First-principles data

a-InGaO (In:Ga = 1:5), O atom (bonded to 3 Ga; 3.24 Å from the defect) at an O vacancy holding one H (charge -1; as H on metal; the missing O was bonded to 1 In and 2 Ga; nearest metals Ga at 1.7 Å, In at 1.8 Å, Ga at 2.2 Å, Ga at 3.2 Å and Ga at 3.3 Å) by r²SCAN (remark: not checked against measurements; a learned potential made the glass; metals trap two of the electrons, and in HSE06 such forms are almost never as stable as charge +1; without the cell's charged background, about 0.2 eV higher per unit of positive charge; with the core hole its sign may differ) → O 1s binding energy shift in the initial-state approximation, relative to the O mean in the pristine film 0.00 eV, initial-state O 1s core-level shift (CLS) from the same atom's binding energy in the pristine structure 0.04 eV
a-In–Ga–Zn–O with cation ratio In:Ga:Zn = 1:1:2, O atom (bonded to 2 In and 2 Zn; 2.89 Å from the defect) at an O vacancy holding two H (charge +2; as one H on metal and a hydroxyl; the missing O was bonded to 2 In and 2 Zn; nearest metals Zn at 1.9 Å, In at 2.2 Å, In at 2.5 Å, Zn at 2.6 Å and Ga at 3.3 Å) by r²SCAN (remark: not checked against measurements; a learned potential made the glass; without the cell's charged background, about 0.2 eV higher per unit of positive charge; with the core hole its sign may differ) → O 1s binding energy shift in the initial-state approximation, relative to the O mean in the pristine film 0.40 eV, initial-state O 1s core-level shift (CLS) from the same atom's binding energy in the pristine structure 0.35 eV
a-GaZnO (Ga:Zn = 1:5), O atom (bonded to 4 Zn; 3.38 Å from the defect) at interstitial H (charge +1; as a hydroxyl; nearest metals Zn at 2.4 Å, Zn at 2.4 Å, Zn at 2.5 Å, Zn at 2.6 Å and Zn at 2.8 Å) by r²SCAN (remark: not checked against measurements; a learned potential made the glass; includes a lasting rearrangement of the glass; without the cell's charged background, about 0.2 eV higher per unit of positive charge; with the core hole its sign may differ) → O 1s binding energy shift in the initial-state approximation, relative to the O mean in the pristine film 0.37 eV, initial-state O 1s core-level shift (CLS) from the same atom's binding energy in the pristine structure -0.01 eV
a-InZnO (In:Zn = 1:1), O atom (bonded to 3 In and 1 Zn; 3.49 Å from the defect) at an O vacancy with one H 4.6 Å away (charge -1; as H on metal; the missing O was bonded to 3 In and 1 Zn; the metals nearest to the vacant site are In at 1.7 Å, In at 2.3 Å, In at 2.5 Å, In at 2.5 Å and Zn at 3.5 Å) by r²SCAN (remark: not checked against measurements; a learned potential made the glass; it may ionize in a larger cell; metals trap two of the electrons, and in HSE06 such forms are almost never as stable as charge +1; without the cell's charged background, about 0.2 eV higher per unit of positive charge; with the core hole its sign may differ) → O 1s binding energy shift in the initial-state approximation, relative to the O mean in the pristine film -0.11 eV, initial-state O 1s core-level shift (CLS) from the same atom's binding energy in the pristine structure -0.18 eV
a-In–Ga–Zn–O with cation ratio In:Ga:Zn = 2:3:1, O atom (bonded to 2 Ga and 1 Zn; to 3 Ga and 1 Zn without the defect; 3.29 Å from the defect) at interstitial H (charge -1; as H on metal; nearest metals Zn at 1.6 Å, Ga at 1.7 Å, Ga at 3.2 Å, Ga at 3.5 Å and Zn at 3.6 Å) by r²SCAN (remark: not checked against measurements; a learned potential made the glass; usually not the lowest form at this charge; without the cell's charged background, about 0.2 eV higher per unit of positive charge; with the core hole its sign may differ) → O 1s binding energy shift in the initial-state approximation, relative to the O mean in the pristine film 0.23 eV, initial-state O 1s core-level shift (CLS) from the same atom's binding energy in the pristine structure -0.47 eV
a-In–Ga–Zn–O with cation ratio In:Ga:Zn = 2:1:2, O atom (bonded to 1 In and 3 Zn; 3.65 Å from the defect) at interstitial H (charge +1; as a hydroxyl; nearest metals Zn at 2.5 Å, Ga at 2.5 Å, Zn at 2.5 Å, In at 2.7 Å and In at 2.7 Å) by r²SCAN (remark: not checked against measurements; a learned potential made the glass; includes a lasting rearrangement of the glass; without the cell's charged background, about 0.2 eV higher per unit of positive charge; with the core hole its sign may differ) → O 1s binding energy shift in the initial-state approximation, relative to the O mean in the pristine film 0.18 eV, initial-state O 1s core-level shift (CLS) from the same atom's binding energy in the pristine structure 0.13 eV
a-InGaO (In:Ga = 1:1), O atom (bonded to 3 Ga; 3.24 Å from the defect) at an O vacancy with one H 3.2 Å away (charge -1; as H on metal; the missing O was bonded to 3 In and 1 Ga; the metals nearest to the vacant site are Ga at 1.7 Å, In at 1.8 Å, In at 2.5 Å, Ga at 3.6 Å and Ga at 3.7 Å) by r²SCAN (remark: not checked against measurements; a learned potential made the glass; metals trap two of the electrons, and in HSE06 such forms are almost never as stable as charge +1; without the cell's charged background, about 0.2 eV higher per unit of positive charge; with the core hole its sign may differ) → O 1s binding energy shift in the initial-state approximation, relative to the O mean in the pristine film -0.19 eV, initial-state O 1s core-level shift (CLS) from the same atom's binding energy in the pristine structure -0.24 eV
amorphous In-Zn oxide (In:Zn = 2:1), O atom (bonded to 3 In; 2.80 Å from the defect) at interstitial H (charge -1; as H on metal; nearest metals In at 1.9 Å, In at 2.0 Å, Zn at 2.5 Å, Zn at 2.8 Å and In at 3.0 Å) by r²SCAN (remark: not checked against measurements; a learned potential made the glass; usually not the lowest form at this charge; without the cell's charged background, about 0.2 eV higher per unit of positive charge; with the core hole its sign may differ) → O 1s binding energy shift in the initial-state approximation, relative to the O mean in the pristine film -0.63 eV, initial-state O 1s core-level shift (CLS) from the same atom's binding energy in the pristine structure -0.10 eV
a-GaZnO (Ga:Zn = 2:1), O atom (bonded to 2 Ga and 1 Zn; 2.68 Å from the defect) at an O vacancy holding one H (charge -1; as H on metal; the missing O was bonded to 3 Ga; nearest metals Ga at 1.5 Å, Ga at 2.0 Å, Zn at 2.7 Å, Ga at 2.8 Å and Zn at 3.4 Å) by r²SCAN (remark: not checked against measurements; a learned potential made the glass; metals trap two of the electrons; without the cell's charged background, about 0.2 eV higher per unit of positive charge; with the core hole its sign may differ) → O 1s binding energy shift in the initial-state approximation, relative to the O mean in the pristine film -0.35 eV, initial-state O 1s core-level shift (CLS) from the same atom's binding energy in the pristine structure 0.03 eV
a-InZnO (In:Zn = 1:5), O atom (bonded to 1 In and 3 Zn; 3.73 Å from the defect) at interstitial H (charge +1; as a hydroxyl; nearest metals Zn at 2.3 Å, Zn at 2.4 Å, Zn at 2.5 Å, Zn at 2.5 Å and Zn at 2.8 Å) by r²SCAN (remark: not checked against measurements; a learned potential made the glass; without the cell's charged background, about 0.2 eV higher per unit of positive charge; with the core hole its sign may differ) → O 1s binding energy shift in the initial-state approximation, relative to the O mean in the pristine film -0.12 eV, initial-state O 1s core-level shift (CLS) from the same atom's binding energy in the pristine structure -0.10 eV
a-In–Ga–Zn–O with cation ratio In:Ga:Zn = 2:1:3, O atom (bonded to 2 In, 1 Ga and 1 Zn; 2.78 Å from the defect) at an O vacancy holding two H (charge +2; as one H on metal and a hydroxyl; the missing O was bonded to 2 In and 2 Zn; nearest metals In at 2.1 Å, In at 2.2 Å, Zn at 2.6 Å, Zn at 3.1 Å and Zn at 3.2 Å) by r²SCAN (remark: not checked against measurements; a learned potential made the glass; without the cell's charged background, about 0.2 eV higher per unit of positive charge; with the core hole its sign may differ) → O 1s binding energy shift in the initial-state approximation, relative to the O mean in the pristine film 0.32 eV, initial-state O 1s core-level shift (CLS) from the same atom's binding energy in the pristine structure 0.24 eV
amorphous Ga-Zn oxide (Ga:Zn = 1:1), O atom (bonded to 1 Ga and 2 Zn; 3.40 Å from the defect) at interstitial H (charge +1; as a hydroxyl; nearest metals Ga at 2.4 Å, Zn at 2.6 Å, Zn at 2.9 Å, Ga at 3.2 Å and Zn at 3.2 Å) by r²SCAN (remark: not checked against measurements; a learned potential made the glass; includes a lasting rearrangement of the glass; without the cell's charged background, about 0.2 eV higher per unit of positive charge; with the core hole its sign may differ) → O 1s binding energy shift in the initial-state approximation, relative to the O mean in the pristine film -0.37 eV, initial-state O 1s core-level shift (CLS) from the same atom's binding energy in the pristine structure 0.10 eV
a-In–Ga–Zn–O with cation ratio In:Ga:Zn = 1:4:1, O atom (bonded to 3 Ga; 3.75 Å from the defect) at an O vacancy (charge 0; the missing O was bonded to 3 Ga; nearest metals Ga at 1.5 Å, Ga at 1.7 Å, Ga at 2.5 Å, Ga at 3.3 Å and Ga at 3.5 Å) by r²SCAN (remark: not checked against measurements; a learned potential made the glass; with the core hole its sign may differ) → O 1s binding energy shift in the initial-state approximation, relative to the O mean in the pristine film 0.67 eV, initial-state O 1s core-level shift (CLS) from the same atom's binding energy in the pristine structure 0.05 eV
a-In–Ga–Zn–O with cation ratio In:Ga:Zn = 3:2:1, O atom (neighbours Ga at 1.88 Å (which has 4 O), Ga at 1.88 Å (4 O), Ga at 2.05 Å (5 O)), quenched structure 3, no defects by r²SCAN (remark: not checked against measurements; a learned potential made the glass) → O 1s binding energy shift in the initial-state approximation, relative to the O mean in the pristine film 0.27 eV
amorphous In-Ga-Zn oxide (In:Ga:Zn = 4:1:1), O atom (bonded to 2 In and 1 Ga; 2.68 Å from the defect) at interstitial H (charge -1; as a hydroxyl; nearest metals In at 2.4 Å, Ga at 2.5 Å, In at 2.5 Å, In at 2.6 Å and Zn at 2.7 Å) by r²SCAN (remark: not checked against measurements; a learned potential made the glass; it may ionize in a larger cell; metals trap two of the electrons, and in HSE06 such forms are almost never as stable as charge +1; includes a lasting rearrangement of the glass; without the cell's charged background, about 0.2 eV higher per unit of positive charge; with the core hole its sign may differ) → O 1s binding energy shift in the initial-state approximation, relative to the O mean in the pristine film -0.47 eV, initial-state O 1s core-level shift (CLS) from the same atom's binding energy in the pristine structure -0.14 eV
a-In–Ga–Zn–O with cation ratio In:Ga:Zn = 1:2:1, O atom (bonded to 1 Ga and 2 Zn; to 1 In, 1 Ga and 1 Zn without the defect; 2.83 Å from the defect) at interstitial H (charge -1; as a hydroxyl; nearest metals Zn at 2.3 Å, Zn at 2.4 Å, Ga at 2.6 Å, Zn at 2.8 Å and Ga at 3.1 Å) by r²SCAN (remark: not checked against measurements; a learned potential made the glass; metals trap two of the electrons, and in HSE06 such forms are almost never as stable as charge +1; without the cell's charged background, about 0.2 eV higher per unit of positive charge; with the core hole its sign may differ) → O 1s binding energy shift in the initial-state approximation, relative to the O mean in the pristine film -0.48 eV, initial-state O 1s core-level shift (CLS) from the same atom's binding energy in the pristine structure -0.38 eV
In2O3 in the amorphous phase, O atom (bonded to 4 In; 1.74 Å from the defect) at interstitial H (charge +1; as a hydroxyl; nearest metals In at 2.6 Å, In at 2.6 Å, In at 2.6 Å, In at 2.7 Å and In at 2.8 Å) by r²SCAN (remark: not checked against measurements; a learned potential made the glass; without the cell's charged background, about 0.2 eV higher per unit of positive charge; with the core hole its sign may differ) → O 1s binding energy shift in the initial-state approximation, relative to the O mean in the pristine film 0.39 eV, initial-state O 1s core-level shift (CLS) from the same atom's binding energy in the pristine structure 0.42 eV
a-InZnO (In:Zn = 1:2), O atom (bonded to 1 In and 3 Zn; 2.99 Å from the defect) at an O vacancy (charge 0; the missing O was bonded to 4 Zn; nearest metals Zn at 1.4 Å, Zn at 1.6 Å, Zn at 1.7 Å, Zn at 2.3 Å and Zn at 3.1 Å) by r²SCAN (remark: not checked against measurements; a learned potential made the glass; with the core hole its sign may differ) → O 1s binding energy shift in the initial-state approximation, relative to the O mean in the pristine film 0.13 eV, initial-state O 1s core-level shift (CLS) from the same atom's binding energy in the pristine structure 0.08 eV
a-InGaO (In:Ga = 2:1), O atom (bonded to 1 In and 2 Ga; 3.30 Å from the defect) at an O vacancy (charge 0; the missing O was bonded to 2 In and 1 Ga; nearest metals Ga at 1.6 Å, In at 1.9 Å, In at 2.6 Å, Ga at 3.1 Å and In at 3.6 Å) by r²SCAN (remark: not checked against measurements; a learned potential made the glass; with the core hole its sign may differ) → O 1s binding energy shift in the initial-state approximation, relative to the O mean in the pristine film -0.41 eV, initial-state O 1s core-level shift (CLS) from the same atom's binding energy in the pristine structure -0.05 eV
amorphous In-Ga oxide (In:Ga = 3:1), O atom (bonded to 3 In; 2.75 Å from the defect) at an O vacancy holding two H (charge +2; as one H on metal and a hydroxyl; the missing O was bonded to 4 In; nearest metals In at 2.2 Å, In at 2.2 Å, In at 2.2 Å, In at 2.7 Å and In at 3.8 Å) by r²SCAN (remark: not checked against measurements; a learned potential made the glass; without the cell's charged background, about 0.2 eV higher per unit of positive charge; with the core hole its sign may differ) → O 1s binding energy shift in the initial-state approximation, relative to the O mean in the pristine film -0.37 eV, initial-state O 1s core-level shift (CLS) from the same atom's binding energy in the pristine structure 0.17 eV
Ga2O3 in the amorphous phase, O atom (bonded to 3 Ga; 3.08 Å from the defect) at an O vacancy (charge +2; the missing O was bonded to 3 Ga; nearest metals Ga at 1.7 Å, Ga at 2.0 Å, Ga at 2.8 Å, Ga at 3.3 Å and Ga at 3.3 Å) by r²SCAN (remark: not checked against measurements; a learned potential made the glass; includes a lasting rearrangement of the glass; without the cell's charged background, about 0.2 eV higher per unit of positive charge; with the core hole its sign may differ) → O 1s binding energy shift in the initial-state approximation, relative to the O mean in the pristine film -0.21 eV, initial-state O 1s core-level shift (CLS) from the same atom's binding energy in the pristine structure -0.01 eV
a-In–Ga–Zn–O with cation ratio In:Ga:Zn = 1:3:6, O atom (bonded to 1 Ga and 3 Zn; 3.66 Å from the defect) at interstitial H (charge -1; as a hydroxyl; nearest metals Zn at 2.3 Å, Zn at 2.4 Å, Ga at 2.6 Å, Zn at 2.6 Å and In at 3.0 Å) by r²SCAN (remark: not checked against measurements; a learned potential made the glass; metals trap two of the electrons, and in HSE06 such forms are almost never as stable as charge +1; includes a lasting rearrangement of the glass; without the cell's charged background, about 0.2 eV higher per unit of positive charge; with the core hole its sign may differ) → O 1s binding energy shift in the initial-state approximation, relative to the O mean in the pristine film -0.07 eV, initial-state O 1s core-level shift (CLS) from the same atom's binding energy in the pristine structure -0.01 eV
a-InZnO (In:Zn = 5:1), O atom (bonded to 4 In; 3.78 Å from the defect) at interstitial H (charge -1; as a hydroxyl; nearest metals In at 2.4 Å, In at 2.7 Å, In at 2.8 Å, In at 2.8 Å and Zn at 3.2 Å) by r²SCAN (remark: not checked against measurements; a learned potential made the glass; it may ionize in a larger cell; metals trap two of the electrons, and in HSE06 such forms are almost never as stable as charge +1; includes a lasting rearrangement of the glass; without the cell's charged background, about 0.2 eV higher per unit of positive charge; with the core hole its sign may differ) → O 1s binding energy shift in the initial-state approximation, relative to the O mean in the pristine film 0.54 eV, initial-state O 1s core-level shift (CLS) from the same atom's binding energy in the pristine structure -0.20 eV
amorphous Ga-Zn oxide (Ga:Zn = 1:2), O atom (bonded to 1 Ga and 3 Zn; 2.81 Å from the defect) at an O vacancy holding one H (charge +1; as H on metal; the missing O was bonded to 4 Zn; nearest metals Zn at 1.7 Å, Zn at 2.0 Å, Zn at 2.2 Å, Zn at 2.7 Å and Zn at 3.2 Å) by r²SCAN (remark: not checked against measurements; a learned potential made the glass; without the cell's charged background, about 0.2 eV higher per unit of positive charge; with the core hole its sign may differ) → O 1s binding energy shift in the initial-state approximation, relative to the O mean in the pristine film 0.00 eV, initial-state O 1s core-level shift (CLS) from the same atom's binding energy in the pristine structure 0.03 eV